DFT results

ordered Hf2BiAs0.5P0.5 (P-3m1); r²SCAN; absolute value of eQV_zz/h at the arsenic nucleus 4.90 MHz; highest nuclear quadrupole resonance frequency of arsenic 2.45 MHz; phosphorus electric field gradient (V_zz) -0.10 ×10²¹ V/m²; P quadrupolar asymmetry parameter η_Q 0.00
KAg2AsSe3S (Cm); r²SCAN+rVV10; absolute value of eQV_zz/h at the sulfur nucleus 32.1 MHz; highest nuclear quadrupole resonance frequency of sulfur 16.7 MHz
Ti4CoNiP2 (Pm); r²SCAN; absolute value of eQV_zz/h at the nickel nucleus 6.41 MHz; highest nuclear quadrupole resonance frequency of nickel 3.52 MHz
SrBi2ZrO6 (R3); r²SCAN; absolute value of eQV_zz/h at the zirconium nucleus 29.0 MHz; highest nuclear quadrupole resonance frequency of zirconium 8.69 MHz